At the DFT-PBE level, LiHfGe (space group P4/nmm) shows a density of 8.27 g/cm3, a cohesive energy of 4.45 eV/atom and a density of states at the Fermi energy of 0.43 per eV per atom.